Simulation summary

Task: estimate the HSE06 result for the C<sub>O</sub>-Al<sub>Zr</sub> associate in HfZrO<sub>4</sub> [Pc] (polar orthorhombic phase, Hf and Zr in alternate (001) planes, charge 0, spin 1/2, on the O site with 1 Hf and 2 Zr at a mean 2.11 Å, about C1 symmetry, nucleus: Hf with 7 O at 2.03 to 2.84 Å and 1 C at 2.31 Å, 2.31 Å from the atom with the most spin) (remark: the isotropic part lacks core polarization).
Answer: smallest-magnitude principal value of the ¹⁷⁷Hf hyperfine tensor -26.0 MHz, principal component of A(¹⁷⁷Hf) with the second-largest magnitude -27.1 MHz and largest-magnitude principal value of the ¹⁷⁷Hf hyperfine tensor -27.9 MHz

Task: estimate the r2SCAN result for an O atom (bonded to 3 Ga; 3.85 Å from the defect) at an O vacancy holding one H (charge -1; as H on metal; the missing O was bonded to 3 Ga; nearest metals Ga at 1.7 Å, Ga at 1.7 Å, Ga at 2.0 Å, Ga at 3.3 Å and Ga at 3.3 Å) in amorphous Ga2O3 (remark: not checked against measurements; a learned potential made the glass; metals trap two of the electrons; without the cell's charged background, about 0.2 eV higher per unit of positive charge; with the core hole its sign may differ).
Answer: initial-state O 1s core-level binding energy shift relative to the O average in the defect-free film 0.32 eV and change in the atom's initial-state O 1s binding energy on introducing the defect -0.01 eV

Task: estimate the rev-vdW-DF2 result for the band of the skeletal bend at Si bonded to two C, N and O (mixed with the Si-N stretch of N bonded to two C and Si; skeletal bend at N bonded to two C and Si; one mode per cell) at the reacting site after the step O-H* + SiMe3(NC4H8) → O-SiMe2(NC4H8)* + CH4 on (101)-oriented alpha-cristobalite SiO<sub>2</sub> with 4.9 Q3 Si-OH surface sites per nm² (lateral cell size 1.6 nm²) (remark: such values missed their lab check in r2SCAN+rVV10; the product may have lower forms; less sure, as it couples to atoms that were held).
Answer: ω<sub>harm</sub> 428 1/cm

Task: estimate the PBEsol result for in-plane Ge diffusion at the Ir(111)/TiN(111) coincidence interface (Ti-terminated TiN) (coincidence-site match of 16:13 surface cells, θ = 13.9°, TiN strain 0.8%, 0.8%) (remark: the same calculation in r2SCAN missed its lab check; an idealized interface; metastable, as the host can rebuild around the defect).
Answer: Ge–V pair migration energy along [-101] (Ir sites) 2.57 eV and Ge–V pair migration energy along [1-21] (Ir sites) 2.57 eV

Q: What does rev-vdW-DF2 give for SiH<sub>2</sub>I<sub>2</sub> adsorbed on Ti<sub>5</sub>Si<sub>3</sub>(0001) exposing both Si and Ti atoms (remark: the program warned about an electronic state; an adsorbate has partly split; some starts fell apart, so it may be short-lived)?
A: The shortest I–Ti bond length between adsorbate and surface is 2.74 angstrom, the shortest Si–Ti bond length between adsorbate and surface is 2.49 angstrom, the shortest H–Ti bond length between adsorbate and surface is 1.85 angstrom, the max. I-Si bond length (adsorbate) is 3.10 angstrom and the max. Si-H bond length (adsorbate) is 1.63 angstrom.

Q: What does BEEF-vdW on rev-vdW-DF2 geometries give for an ordered monolayer of the amine C10H6F17N (R-NH2 → RNH2*, R = 1H,1H,2H,2H-perfluorodecyl) on bare WC(0001), ending in W (grafting density 2.73 molecules/nm², 1 per simulation cell) (remark: this kind of calculation missed its lab check; such changes were mostly too negative)?
A: The work function difference (coated minus uncoated) is -1.15 eV.

Task: estimate the PBEsol on HSE06 geometries result for a W<sub>Ga</sub> center in InGaZnO<sub>4</sub> [P2/m] (Ga and Zn ordered in rows, charge +1, spin 1, about Cs symmetry, nucleus: Ga with 5 O at 1.86 to 2.17 Å, 3.36 Å from the atom with the most spin, mean of 2 alike) (remark: the isotropic part lacks core polarization).
Answer: A<sub>iso</sub>(⁶⁹Ga) 46.6 MHz and ⁶⁹Ga anisotropic hyperfine parameter b (A∥ = a + 2b) 0.55 MHz

Task: estimate the optB88-vdW on rev-vdW-DF2 geometries result for an ordered monolayer of the alcohol C12H26O (R-OH → RO* + H*, R = dodecyl, H* on a surface anion) on clean (100) facet of MgO (remark: not checked against measurements; a small difference, which magnifies errors; at one density or more, protons moved, so the layer isn't quite the equation's product).
Answer: differential reaction energy per molecule from 3.25 to 3.79 molecules/nm² (negative = favorable) -2.1 eV and differential reaction energy per molecule from 3.79 to 4.55 molecules/nm² (negative = favorable) -2.8 eV

Q: What does PBEsol give for the band of the bend of NH bonded to three Al (the 3rd highest in wavenumber of 4 such; one mode per cell) at the reacting site after the step N-H* + HfCl4 → N-HfCl3* + HCl on AlN(10-10), with one NH2 on each top Al and one H on each top N (0.9 nm² cell) (remark: not checked against measurements; the product may have lower forms)?
A: The integrated IR absorption intensity per cell, polarised along the surface normal is 7.6 km/mol.

Task: estimate the r2SCAN result for an In atom (bonded to 5 O; to 6 O without the defect; 2.76 Å from the defect) at interstitial H (charge +1; as a hydroxyl; nearest metals In at 2.7 Å, In at 2.7 Å, In at 2.8 Å, In at 2.9 Å and In at 3.0 Å) in amorphous indium gallium oxide with an atomic In:Ga ratio of 3:1 (remark: such values missed their lab check, which had only other elements; a learned potential made the glass; includes a lasting rearrangement of the glass; the sign means little, as η is near 1).
Answer: ¹¹⁵In nuclear quadrupole coupling constant (C_Q) 228 MHz and η<sub>Q</sub> 0.99

Task: estimate the rev-vdW-DF2 result for the reaction Si2H6* → 2 SiH3* on Co/Si-terminated CoSi(100) precovered with 13.7 Si per nm² (simulation cell of 1.17 nm² in the surface plane) (remark: this method missed its lab check on clean surfaces' barriers; it binds differently on the clean surface).
Answer: coverage-induced shift of the transition-state energy from its clean-surface value, both relative to the gas phase 2.29 eV

Task: estimate the B3LYP-D4/C-PCM with no outer waters result for [Au(HSO<sub>4</sub>)(H<sub>2</sub>O)] (solvent: water) (linear, singlet, ligand bound by 1 sulfuryl O, protonated at sulfuryl O; ligand, in any protonation state: sulfate).
Answer: largest harmonic wavenumber 3772 1/cm